DFT results

Calculations on hexagonal Zr6GaSb2 (space group P-62m, #189) with r²SCAN yield an electrons per atom (filled shells, Zr 4d) of 3.1, a band centre from the Fermi level (filled shells, Zr 4d) of -1.62 eV, an electrons per atom (filled shells, Ga 4s) of 1.1, a band centre from the Fermi level (filled shells, Ga 4s) of -6.77 eV, an electrons per atom (filled shells, Ga 4p) of 2.5 and a band centre from the Fermi level (filled shells, Ga 4p) of -2.07 eV.